DFT results

We ran an independent-particle absorption spectrum (r2SCAN+rVV10, shifted to HSE06's gap) on orthorhombic Mg₂HfSe₄ (Cmmm) (gap: HSE06, wavelength: 589, thickness: 500) and found that its calculated absorption onset relative to the band gap is 0.04 eV, its refractive index at a wavelength of 589 nm is 3.08 and its birefringence Δn at 589 nm is 0.726.